According to rev-vdW-DF2, Si in place of one Mo atom 2.4 Å below the Si-terminated hexagonal MoSi2(10-11) surface (remark: this method missed its lab check on pure metals) has a substitution energy (Si taken from solid Si, Mo returned to solid Mo) of 3.18 eV and a segregation energy (from the like site 4.6 Å deep, negative if this site is favored) of -0.94 eV. At the BEEF-vdW on rescaled rev-vdW-DF2 geometries level, a single substitutional B impurity in the surface plane of Cu(111) (remark: the same calculation in rev-vdW-DF2 missed its lab check on pure metals) shows a substitution energy (B taken from gaseous BH3 minus 3/2 H2, Cu returned to solid Cu) of 0.76 eV and a segregation energy (from the like site 4.1 Å deep, negative if this site is favored) of -0.28 eV.